First-principles data

WReS3Se (Cm), sheet, 1 layer by rVV10 => cleavage energy 0.5 J m-2
monocalcium aluminate (CaAl2O4) (P21/m, No. 11), substitutional C on the O site (site 3 of 4), C doping level: 12.5% by r²SCAN+rVV10 => total spin moment per cell 2 μB, max. atomic spin moment m_s 0.781 μB